substitutional Pt on the Nb site in amorphous NbN, mean value over the sites sampled
functional: r²SCAN
remark: not checked against measurements; a learned potential made the glass; some hops don't start from their lowest state; some hops differ from the host atom's; sites were chosen for an easy hop of the host's atom
binding energy to a neighbouring Nb vacancy (positive if they attract): -0.26 eV
activation energy of the vacancy hop relative to Nb's own (barrier difference less binding): -0.98 eV